With HSE06 + transition-state theory with r²SCAN prefactors, we obtain for an O vacancy in amorphous In-Ga-Zn oxide (In:Ga:Zn = 2:1:2) (161-atom sample no. 1) (remark: a learned potential made the glass; not checked against measurements; corrected for the glass's own relaxation) an activation energy of the defect's diffusivity at charge +2, 100 to 400 °C of 1.20 eV and a log10 of the diffusion prefactor in cm²/s (charge +2, 100 to 400 °C) of -2.4.
With HSE06 + transition-state theory with r²SCAN prefactors, we obtain for H interstitial in amorphous In-Ga-Zn-O (In:Ga:Zn = 10:1:1) (177-atom sample no. 7) (remark: a learned potential made the glass; the activation energy is too high, to judge by measurements) an activation energy of the defect's diffusivity at charge +1, 100 to 400 °C of 1.33 eV and a log10 of the diffusion prefactor in cm²/s (charge +1, 100 to 400 °C) of -0.4.
With HISS + transition-state theory with r²SCAN prefactors, we obtain for an O vacancy in amorphous In-Ga-Zn oxide (In:Ga:Zn = 4:2:3) (168-atom sample no. 1) (remark: a learned potential made the glass; not checked against measurements) an activation energy of the defect's diffusivity at charge +2, 100 to 400 °C of 1.97 eV and a log10 of the diffusion prefactor in cm²/s (charge +2, 100 to 400 °C) of 0.3.
Calculations on missing oxygen atom in amorphous In-Ga-Zn oxide with In, Ga and Zn in the atomic ratio 3:2:1 (mean over samples) with HSE06 + transition-state theory with r²SCAN prefactors (remark: a learned potential made the glass; not checked against measurements) yield an activation energy of the defect's diffusivity at charge +2, 100 to 400 °C of 1.36 eV.
Calculations on oxygen vacancy in amorphous indium–gallium oxide (In:Ga atomic ratio 1:2) (180-atom sample no. 3) with DD-PBE0 + transition-state theory with r²SCAN prefactors (remark: a learned potential made the glass; not checked against measurements; the highest saddle's energy is only estimated) yield an activation energy of the defect's diffusivity at charge +2, 100 to 400 °C of 1.04 eV and a log10 of the diffusion prefactor in cm²/s (charge +2, 100 to 400 °C) of -0.8.
Calculations on H interstitial in amorphous In-Ga-Zn-O (In:Ga:Zn = 1:1:2) (162-atom sample no. 2) with DD-PBE0 + transition-state theory with r²SCAN prefactors (remark: a learned potential made the glass; the activation energy is too high, to judge by measurements) yield an activation energy of the defect's diffusivity at charge +1, 100 to 400 °C of 1.04 eV and a log10 of the diffusion prefactor in cm²/s (charge +1, 100 to 400 °C) of -2.8.
Calculations on an O vacancy in amorphous In-Ga oxide (In:Ga = 3:1) (180-atom sample no. 8) with HSE06 (relaxed in HSE06) + transition-state theory with r²SCAN prefactors (remark: a learned potential made the glass; not checked against measurements; the highest saddle's energy is only estimated; corrected for the glass's own relaxation) yield an activation energy of the defect's diffusivity at charge +2, 100 to 400 °C of 1.62 eV and a log10 of the diffusion prefactor in cm²/s (charge +2, 100 to 400 °C) of 0.5.
Calculations on missing oxygen atom in amorphous In-Ga-Zn oxide with In, Ga and Zn in the atomic ratio 2:1:1 (mean over samples) with DD-PBE0 + transition-state theory with r²SCAN prefactors (remark: a learned potential made the glass; not checked against measurements) yield an activation energy of the defect's diffusivity at charge +2, 100 to 400 °C of 1.29 eV.